Simulation summary

compound	case	functional	remark	cation-plane spacing d(1–2), numbered from the outermost plane, mean of top and bottom [angstrom]	cation-plane spacing d(2–3), numbered from the outermost plane, mean of top and bottom [angstrom]	cation-plane spacing d(3–4), numbered from the outermost plane, mean of top and bottom [angstrom]
6-cation-layer (10-11) free-standing slab of La2O3 in the hexagonal P-3m1 phase	indexed on a 3.9 × 3.9 × 6.1 Å cell, 2×1 cell, with 5 H2O taken up on each face per 55 Å² cell	r2SCAN+rVV10	not checked against measurements	3.133	2.932	3.002
a free-standing (001) film of 6 cation layers cut from tetragonal (P42/nmc) ZrO2	indexed on a 3.6 × 3.6 × 5.2 Å cell, with 1 NH3 taken up on each face per 26 Å² cell	r2SCAN+rVV10	not checked against measurements; the film left that phase as it relaxed, and what it became depends on the search	2.692	2.690	2.685